Calculations on Pd7SiAl8 in Fd-3m (far pair) with r2SCAN yield a minimum distance between the two silicon atoms of 5.299 angstrom.
With r2SCAN, we obtain for triclinic ordered Y<sub>2</sub>Ru<sub>3</sub>Si<sub>0.5</sub>Ge<sub>4.5</sub> in P-1, #2 (two dopants in close proximity) a minimum distance between the two silicon atoms of 2.770 angstrom.
Calculations on monoclinic Se<sub>7</sub>SiW<sub>4</sub> in Cm, #8 (long dopant–dopant distance) with r²SCAN+rVV10 yield a minimum distance between the two silicon atoms of 4.651 angstrom.
With r2SCAN, we obtain for triclinic AlAs<sub>7</sub>Ga<sub>7</sub>Si in P1, #1 (two dopants in close proximity) a minimum distance between the two silicon atoms of 3.967 angstrom.